Simulation summary

ScPdGa (P-62m), (10-10) surface, 12.6 Å film; DFT-PBEsol; calculated band gap 0.00 eV
Si5C3 (No. 156); DFT-HSE06 (remark: doubtful: it includes the strain energy of another functional's geometry); formation energy 0.13 eV/atom
ZnAl2SeTe3 (No. 1); N12; calculated widest gap near the Fermi level 1.636 eV; calculated gap between filled and empty levels 1.636 eV
VCr5Mo (No. 11); MACE-MPA-0 (machine-learned potential); bulk modulus 252 GPa
BaPtZn3 (No. 107); HSEsol+SOC; calculated band gap 0.00 eV
IrPtGe2(001) (No. 11), film 18.6 angstroms in thickness; DFT-PBEsol; surface energy 1.68 J/m2
Hf2Zr4S3 (No. 2); DFT-HSE06; density of states within about 0.4 eV of the Fermi level 0.282 states/eV per atom; energy of mixing from Zr2S and Hf2S in the P-3m1 structure 0.422 meV/atom
Ag2In3(110) (No. 12), film 9.0 angstroms in thickness; HSEsol (remark: doubtful); work function 3.99 eV
LaRuSn3 (No. 107); OFR2; density of states within about 0.4 eV of the Fermi level 0.454 states/eV per atom
ordered Hf1.5Zr0.5N (No. 12), O_N (next to 4 Hf and 2 Zr), 1/12 substitution; r²SCAN+rVV10; substitution energy -1.59 eV
KVN2 (No. 141); DFT-HSE06; lattice constant a 5.782 Å; lattice constant c 8.172 Å; density 2.870 g/cm³; mean distance to the nearest neighbour 2.175 Å; mean distance from K to its 20 nearest neighbours 3.450 Å
Ba2IrCu (No. 160), neutral V_Ir, 28-atom host supercell; HSE12; density of states within about 0.4 eV of the Fermi level 0.428 states/eV per atom
C15 TaV2 (Fd-3m), Nb substituting for Ta, 1 in 8; DFT-r2SCAN; lattice constant a 7.105 Å; mean distance from the doped site to its 16 nearest neighbours 2.987 Å; change in volume per atom 0.122 %
Ta3Pd2 (No. 139); DFT-HSE06; elastic constant C33 260.2 GPa; elastic constant C44 109.7 GPa; Poisson's ratio (Hill average) 0.355
Sr2La3ScSn2O12 (No. 146); DFT-PBEsol; formation energy -2.92 eV/atom
MgFe2(10-10) (No. 194), film 4.1 angstroms in thickness; DFT-HSE06; calculated band gap 0.00 eV
Ag2HgGeS2Te2 (No. 42), neutral V_Hg, relative to the pure elements, supercell of 32 atoms; DFT-PBEsol; formation energy 0.64 eV
BaMgF4(010) (No. 36), film 7.3 angstroms in thickness; DFT-PBEsol; surface energy 0.31 J/m2
Ag3In2Sn2(110) (No. 12), film 9.0 angstroms in thickness; DFT-PBEsol; surface energy 0.47 J/m2
ordered Ga0.75Al0.25As0.875Sb0.125 (No. 8); GW (G0W0 from r²SCAN); calculated band gap 1.40 eV
UAu2Al2 (No. 67); DFT-PBEsol (remark: not the ground state); density of states within about 0.4 eV of the Fermi level 1.653 states/eV per atom; spin polarisation near the Fermi level 67.08 %; largest spin moment on one atom 2.190 μB
ordered In0.75Ga0.25As0.5Sb0.5 (No. 25), Sn_Sb, 1/8 substitution; DFT-r2SCAN (remark: doubtful); substitution energy 0.96 eV
Pb2Cd2SnSe5 (R-3m); PET-OMAD-S (machine-learned potential); bulk modulus 56 GPa
Y4IrTe3 (No. 65), neutral Y_Te (site 1 of 2), 32-atom host supercell; DFT-r2SCAN; density of states within about 0.4 eV of the Fermi level 0.639 states/eV per atom